First-principles data

| Crystal | Symmetry | Functional | VB spin splitting [meV] | VB spin-splitting coefficient α [eV Å] | Energy separation of the spin-split conduction bands [meV] | Linear spin-splitting coefficient of the conduction band [eV Å] |
|---|---|---|---|---|---|---|
| BaSrTe2 | P4/mmm | r2SCAN + SOC | 0.00 | 0.00 | 0.00 | 0.00 |